LDA gives MnFe₂Pt₃ (P4/mmm) (remark: not the ground state) a net spin moment of 1.77 μB/atom.
r²SCAN gives L10 IrMn (P4/mmm) (+0.75% uniaxial strain along [001]) a net spin moment of 0.00 μB/atom.
PBEsol+SOC gives Mn₃Mo (Immm) a net spin moment of 0.83 μB/atom.
r²SCAN gives Ir₂MnGa (P4/mmm) a net spin moment of 1.09 μB/atom.
HSE06 predicts that MnNbVO6 (P1) (on the lattice of CuNbVO6) has a net spin moment of 0.56 μB/atom.
HLE17 predicts that Ba₂LaRuO₆ (R3̄) (biaxially strained by +0.75% in the (0001) plane) (remark: not the ground state) has a net spin moment of 0.30 μB/atom.
r²SCAN predicts that Ti₆In₂ON (Fm3̄m) has a net spin moment of 0.50 μB/atom.
r²SCAN predicts that Ca₂ZrFeO₆ (Fm3̄m) (fixed Ba₂ZrFeO₆ cell) has a net spin moment of 0.40 μB/atom.